Simulation summary

## a-InGaZnO₄ model prepared by cooling at 270 K/ps, Zn atom (neighbours O at 2.06, 2.08, 2.26 and 2.31 Å; H at 1.67 Å; nearest metal Zn at 3.14 Å; 1.67 Å from the defect) at an O vacancy holding two H (charge 0; as two H on metals; the missing O was bonded to 2 In and 2 Zn; nearest metals Zn at 1.8 Å, Zn at 2.0 Å, In at 2.2 Å, Ga at 3.4 Å and Ga at 3.5 Å)
LAK ΔSCF on r2SCAN geometries results
remark: not checked against measurements; a learned potential made the glass; includes a lasting rearrangement of the glass
zinc 2p core-level binding energy minus its mean value in the film without defects: 0.31 eV